When a Li_Zn-Li_Zn pair in zinc oxide (charge -1, spin 1/2, about C1 symmetry, nucleus: Zn with 4 O at 1.93 to 1.99 Å, 3.55 Å from the atom with the most spin) is calculated with DD-PBE0 on HSE06 geometries, the quadrupole coupling eQVzz/h of ⁶⁷Zn is -9.18 MHz and the net spin on the atom (in its Voronoi cell) is -0.001 electrons.